DFT results

Crystal	System	Theory	Remark	Result
bare Al(111)	surface Al atom (bonded to 6 Al, and to Cl and Ti of the adsorbate; 0.3 Å above the adsorbate-free surface's top heavy atom) beside the adsorbed product of the step TiCl4 → TiCl3* + Cl*, coverage 0.91 per nm²	PBEsol ΔSCF on r2SCAN+rVV10 geometries	its lab check passed, but had no case like this; the product may have lower forms	core-level Al 2p3/2 binding energy (from the Fermi level, calibrated to one measured line) 73.13 eV; core-level Al 2p3/2 binding-energy shift (relative to the substrate's own line) 0.48 eV
clean α-Al2O3(0001) surface	surface Al atom (bonded to 3 O, and to N of the adsorbate; 0.5 Å above the adsorbate-free surface's top heavy atom) beside the adsorbed product of the step SiH3* → SiH2* + H* (earlier: SiH3(NiPr2) dissociates at its bond to NiPr2), coverage 0.73 per nm²	r2SCAN ΔSCF on r2SCAN+rVV10 geometries	its lab check passed, but had no case like this; its calibration, in a metal, may not carry over; the product may have lower forms	core-level Al 2p3/2 binding energy (from the vacuum level of the adsorbate-free surface, calibrated to one measured line) 78.35 eV
AlN(10-10) (clean surface)	surface Al atom (bonded to 3 N, and to O of the adsorbate; level with the adsorbate-free surface's top heavy atom; Al-N 1.79 to 1.87 Å, Al-adsorbate O 2.02 Å; one of 2 alike) beside reacted dicobalt hexacarbonyl tert-butylacetylene (rearranged), coverage 0.59 per nm²	HSE06 ΔSCF on r2SCAN+rVV10 geometries	its lab check passed, but had no case like this; its calibration, in a metal, may not carry over; other products may be lower	core-level Al 2p3/2 binding energy (from the vacuum level of the adsorbate-free surface, calibrated to one measured line) 78.20 eV